| Compound | Symmetry | Theory | Shear elastic modulus [GPa] | Modulus of elasticity in tension [GPa] |
|---|---|---|---|---|
| iron cobalt boride Fe3CoB4 | #38 | r²SCAN | 169 | 419 |
| lanthanum iron carbide La2FeC | #71 | r²SCAN | 21 | 54 |
| CdFeCl4 | P-42c | r²SCAN+U+rVV10 | 4 | 12 |
| intermetallic Sc6Rh7Ga16 | #225 | r²SCAN | 45 | 121 |
| cesium vanadium oxide CsV3O8 | #11 | r²SCAN | 17 | 43 |
| intermetallic ScPdZn | #63 | r²SCAN | 46 | 122 |
| scandium gallium germanide Sc3Ga2Ge3 | #63 | r²SCAN | 50 | 127 |
| Gd2Ti2O7 pyrochlore | - | r²SCAN+U | 107 | 273 |
| lithium iron iodide Li2FeI4 | #111 | r²SCAN+rVV10 | 6 | 16 |
| cadmium nickel oxide CdNi2O4 | #141 | r²SCAN+U+rVV10 | 40 | 110 |
| InSbSe3 | #62 | r²SCAN+rVV10 | 14 | 37 |
| CuAlSeS | #24 | r²SCAN | 35 | 90 |